Q: What does r2SCAN+D3(BJ) give for Zn$_{2}$Sc$_{3}$GaO$_{8}$ (#166)?
A: The bulk modulus B$_{0}$ is 174 GPa.